DFT results

| crystal | symmetry | system | functional | remark | A_iso(¹³C) [MHz] | b(¹³C) (where A∥ = a + 2b) [MHz] |
|---|---|---|---|---|---|---|
| 4H-silicon carbide | - | complex of phosphorus substituting for carbon and the oxygen interstitial, 4H polytype, charge 0, spin 1/2, on the quasi-cubic site of C, about C1 symmetry, nucleus: C with 4 Si at 1.86 to 1.90 Å, 5.4 Å from the atom with the most spin | r²SCAN on HSE06 geometries | this charge is never the stable one; probably depends on the cell's size; sensitive to the k-mesh; rough, as it's sensitive to the k-mesh; in a test radical the isotropic part was over 25% off the all-electron value | 37.2 | 0.80 |
| cubic carbon | No. 227 | complex of an arsenic substitutional and a native carbon interstitial, charge +2, spin 1/2, about Cs symmetry, nucleus: C with 3 C at 1.31 to 1.40 Å, part of the defect, 1.31 Å from the atom with the most spin | r²SCAN on HSE06 geometries | in a test radical the isotropic part was over 25% off the all-electron value | -25.5 | -3.92 |